With HSE06+D3(BJ), we obtain for C12H9NOS2 (P21/c) (remark: doubtful: the cell isn't fully relaxed; without LO-TO splitting) a highest zone-center phonon frequency of 3287 cm⁻¹. With PBEsol, we obtain for PdIr3Ce2Si4 (P-4m2) (pressurized to 7.5 GPa) a net magnetic moment of 0.03 μB per atom. With HSEsol, we obtain for Mo4AlGeC2 (P-6m2) (+2.4% biaxial strain in the (10-10) plane) a calculated band gap of 0.00 eV. Calculations on NbTi2CrN4 (Cm) (uud state) with BLYP yield a net magnetic moment of 0.09 μB per atom. Calculations on AgYSTe (R-3m) with r²SCAN+rVV10 yield a calculated band gap of 1.74 eV. With PET-OMat-S (machine-learned potential), we obtain for MoCs2I3Br3 (P-3m1) ((0001) plane strained biaxially by -2%) a volume of 41.1 Å³ per atom. With TM, we obtain for HgRbCsTe (P4/nmm) a volume of 40.6 Å³ per atom. Calculations on Pt6TaMg (P4/mmm) with HSE06 yield a bulk modulus of 238 GPa. With LDA, we obtain for PtV3 (Pm-3m) a density of states within about 0.2 eV of the Fermi level of 1.480 states/eV per atom and a mean Fermi velocity of 2.925 10⁵ m/s. Calculations on Mo2NbS3Se3 (P3m1) (under uniaxial strain of +0.5% in the [1-100] direction) with HSE06+D3(BJ) yield a calculated band gap of 0.00 eV. Calculations on Ta2Hf3N5 (C2/m) ((001) plane strained biaxially by +2.4%) with r²SCAN yield a longest distance from Ta to its first shell of neighbours of 2.352 Å and a strain normal to the (001) plane of -1.514 %. With PBEsol+SOC, we obtain for AlNiCo2 (P4/mmm) a density of states within about 0.2 eV of the Fermi level of 1.228 states/eV per atom, a largest spin moment on one atom of 1.301 μB and a largest orbital moment on one atom, in size of 0.074 μB.